Mg2NF [I41/amd] by DFT (r2SCAN) -> formation energy per atom -2.07 eV atom⁻¹
hexagonal Y3NiAl3Ge2 [P-62m] by optB86b-vdW (remark: doubtful: it includes the strain energy of another functional's geometry) -> formation energy per atom -0.80 eV atom⁻¹
cubic ScHfRuCo [F-43m] by MACE-MPA-0 (machine-learned potential) -> formation energy per atom -0.57 eV atom⁻¹
Mg2PtPd3 [Cmmm] by PET-OMAD-S (machine-learned potential) -> formation energy per atom -0.57 eV atom⁻¹
orthorhombic Sr2CaCr3Ni3P6 [F222] by WC (remark: doubtful: it includes the strain energy of another functional's geometry) -> formation energy per atom -0.83 eV atom⁻¹
Co2Ni3Si10 [I4/mmm] by DFT (r2SCAN) -> formation energy per atom -0.42 eV atom⁻¹
monoclinic Zr3S2Se3Te [Cm], two-dimensional crystal, 1 layer thick by rVV10 -> formation energy per atom -1.26 eV atom⁻¹
tetragonal Ag3Cu [P4/mmm] by WC -> formation energy per atom 0.06 eV atom⁻¹
Fe8Pt6CoPd [P-1] by DFT (PBEsol) -> formation energy per atom -0.14 eV atom⁻¹
rhombohedral PdCu2Sn4 [R-3m] by DFT (LDA) -> formation energy per atom -0.10 eV atom⁻¹
triclinic Mg3ZnCd6S2Te8 [P1] by DFT (r2SCAN) -> formation energy per atom -0.77 eV atom⁻¹
tetragonal MgLaIrGe2 [I-4m2] by DFT (PBEsol) -> formation energy per atom -0.68 eV atom⁻¹
trigonal TaFeTe2 [P3m1] by r²SCAN+rVV10 -> formation energy per atom -0.21 eV atom⁻¹
monoclinic TiSn2Se6 [C2/m] by rev-vdW-DF2 -> formation energy per atom -0.56 eV atom⁻¹
cubic Sc2Ir6B [Fm-3m] by DFT (r2SCAN) -> formation energy per atom -0.82 eV atom⁻¹
monoclinic Ir4PbGe3 [Pm] by r²SCAN-L (remark: doubtful: it includes the strain energy of another functional's geometry) -> formation energy per atom -0.13 eV atom⁻¹